Calculated properties

Q: What does N12 give for AgCa$_2$Cl$_6$Li [R3, No. 146]?
A: The onset of strong absorption (10 per μm) is 5.309 eV, the reflectance at 589 nm is 8.761 %, the refractive index at 589 nm is 1.841, the extinction coefficient at 589 nm is 0.000, the refractive index at 193 nm is 2.421 and the extinction coefficient at 193 nm is 0.550.

Task: estimate the AK13 result for ordered Mg$_{0.4}$Cd$_{0.4}$Zn$_{0.2}$S [Imm2, No. 44].
Answer: onset of strong absorption (10 per μm) 4.539 eV, reflectance at 589 nm 12.17 %, refractive index at 589 nm 2.072, extinction coefficient at 589 nm 0.000, refractive index at 193 nm 2.127 and extinction coefficient at 193 nm 1.045

Task: estimate the DFT-PBEsol result for ordered Hf$_{0.5}$Ti$_{0.5}$SiC$_2$ [P3m1, No. 156].
Answer: onset of strong absorption (10 per μm) 1.097 eV, reflectance at 589 nm 34.34 %, refractive index at 589 nm 3.559, extinction coefficient at 589 nm 0.947, refractive index at 193 nm 2.341 and extinction coefficient at 193 nm 2.431

Q: What does HSEsol give for Cr2MoS2Se4 [P3m1]?
A: The onset of strong absorption (10 per μm) is 1.557 eV, the reflectance at 589 nm is 41.63 %, the refractive index at 589 nm is 4.228, the extinction coefficient at 589 nm is 1.280, the refractive index at 193 nm is 1.351 and the extinction coefficient at 193 nm is 2.141.